## zirconium nitride (Fm3̄m), helium trapped by the nitrogen vacancy, 3 Zr and 3 N around He, counting the energy to form the vacancy, He dissolved from its own gas, removed N placed in a pure N reservoir
r2SCAN+rVV10 on rescaled r2SCAN geometries results
remark: not checked against measurements
solution energy without ZPE correction: 6.76 eV
solution energy including r2SCAN zero-point energy: 6.86 eV

## Ni₂Al₃ (P3̄m1), Cd_Ni center, chemical potentials bounded by the elemental phases or spontaneous vacancy formation, competing compounds not considered
r2SCAN meta-GGA results
remark: not checked against measurements
solution energy of Cd under Ni-rich conditions, relative to bulk Cd: 2.62 eV
solution energy of Cd under Al-rich conditions, relative to bulk Cd: 1.02 eV